Compound	System	Method	Remark	Bader effective charge of iridium in the ground state [e]	Final-state partial charge on Ir from Bader analysis, including the charge of the core hole [e]
bare Ir(111)	surface Ir atom (bonded to 9 Ir, and to Si of the adsorbate; 0.1 Å above the adsorbate-free surface's top heavy atom; one of 2 alike) beside reacted SiH2 (split into SiH (on Ir) and H (on Ir)), coverage 0.98 per nm²	r2SCAN on r2SCAN+rVV10 geometries	other products may be lower	-0.49	-0.59